Calculated properties

## orthorhombic niobium oxide (NbO<sub>2</sub>) (Pbca)
hybrid DFT (HSE06) results
theoretical direct band gap: 0.33 eV

## monoclinic NaAmBO<sub>3</sub> (C2/m)
DFT (r2SCAN) results
heat of formation: -2.58 eV atom⁻¹

## K2SrPaSe4 (P2/m)
r²SCAN+rVV10 results
VBM-referenced center of mass of the occupied Se 4p partial DOS: -2.69 eV

## orthorhombic intermetallic Y<sub>12</sub>Co<sub>5</sub>Al (Immm)
DFT (r2SCAN) results
heat of formation: -0.13 eV atom⁻¹